formula & symmetry & system & method & remark & result \\
\hline
CoSi2 & Fm-3m & substitutional Hf (Hf_Co) in the off-centre configuration & RPBE + defect scattering theory & not checked against measurements; may not be converged with the cell's size & residual resistivity per atomic percent in the dilute limit 19.7 μΩ cm per at.% \\
Ru2Al3 & I4/mmm & substitutional O (O_Al) in the off-centre configuration, aluminum site at Wyckoff position 4e & r²SCAN + defect scattering theory & not checked against measurements & isotropic average of the dilute-limit defect resistivity per at.% 53.7 μΩ cm per at.%; a-axis residual resistivity per atomic percent in the dilute limit 18.5 μΩ cm per at.%; out-of-plane (c-axis) residual resistivity per at.%, dilute limit 124 μΩ cm per at.% \\
TiSi2 & Cmcm & Si self-interstitial & RPBE + defect scattering theory & not checked against measurements; may not be converged with the cell's size; another form has nearly the same energy & isotropic average of the dilute-limit defect resistivity per at.% 33.0 μΩ cm per at.% \\
Os2Al3 & I4/mmm & interstitial N & RPBE + defect scattering theory & not checked against measurements & isotropic average of the dilute-limit defect resistivity per at.% 50.2 μΩ cm per at.% \\
Ru & P63/mmc & W on Ru's site & LAK + defect scattering theory & - & isotropic average of the dilute-limit defect resistivity per at.% 1.82 μΩ cm per at.% \\
Mo & Im-3m & substitutional Be atom & RPBE + defect scattering theory & - & residual resistivity per atomic percent in the dilute limit 5.29 μΩ cm per at.% \\
WSi2 & I4/mmm & C on Si's site & PBEsol + defect scattering theory & not checked against measurements; only the initial slope, as a whole at.% may add far less & isotropic average of the dilute-limit defect resistivity per at.% 6.39 μΩ cm per at.% \\
CuAl2 & I4/mcm & Mg substituting for Cu & LAK + defect scattering theory & not checked against measurements & isotropic average of the dilute-limit defect resistivity per at.% 2.12 μΩ cm per at.% \\